{"formula": "gas-phase reaction TiCl3(OH) → TiCl2(OH) + Cl", "xc": "a collision-limit estimate on PBE0-D3(BJ)", "remark": "not checked against measurements", "log10 of an upper bound on the high-pressure rate constant in s⁻¹ at 200 °C": -24.6, "log10 of an upper bound on the high-pressure rate constant in s⁻¹ at 300 °C": -17.4, "log10 of an upper bound on the high-pressure rate constant in s⁻¹ at 400 °C": -12.3}
{"formula": "gas-phase reaction Ru(C2H5)Cp(CO)2 + cyclo[CH2SiH2CH2SiH2] → Ru(CH2SiH2CH2SiH2CH2CH3)Cp(CO)2", "case": "second reactant: a molecular model of a carbosilane ring of two Si; surface modeled: a low-k organosilicate", "xc": "ωB97M-V//ωB97X-D3(BJ)", "Eckart tunnelling factor κ at 100 °C for the highest TS": 1, "Eckart tunnelling factor κ at 200 °C for the highest TS": 1, "Eckart tunnelling factor κ at 300 °C for the highest TS": 1, "Eckart tunnelling factor κ at 400 °C for the highest TS": 1}
{"formula": "one N atom replacing one O atom in amorphous In-Ga oxide (In:Ga atomic ratio 1:5)", "case": "on a host O site, original nearest neighbours Ga (1.85 Å), Ga (1.86 Å) and In (2.18 Å)", "xc": "HISS", "remark": "a learned potential made the glass; not checked against measurements, and a related check on crystals missed; one site in one model", "ΔE for filling V_O with ½N₂ (q = 0 → -1, EF = E_CBM, negative if favorable) [eV]": -0.04, "ΔE for filling V_O with ½N₂ (q = +2 → -1, EF = E_CBM, negative if favorable) [eV]": -2.65}
{"formula": "gas-phase ion-pair formation e⁻ + GaCl(OiPr) → GaCl⁻ + OiPr⁺ (rearranged) + e⁻", "xc": "PBE0-D3(BJ)//ωB97X-D3(BJ)", "remark": "not checked against measurements", "thermodynamic threshold (T = 0 K) [eV]": 6.88}